Calculated properties

Task: estimate the r2SCAN-D4//ωB97X-D3(BJ) result for Sn(CH3)2Cl2 + HCl → Sn(CH3)Cl3 + CH4 (gas-phase protonolysis).
Answer: 298 K reaction enthalpy -96.1 kJ/mol

Task: estimate the r2SCAN+rVV10//rev-vdW-DF2 result for the decomposition of *(CH3)2NNH2 to *N(CH3)2 and *NH2 on CH3-modified Ru(0001) (CH3 coverage 5.9 nm⁻²) (in-plane cell area 1.02 nm²) (remark: the same calculation in rev-vdW-DF2 missed its lab check on clean surfaces' barriers; any barrier to entering the layer is left out).
Answer: ETS − E(gas-phase reactant) -0.53 eV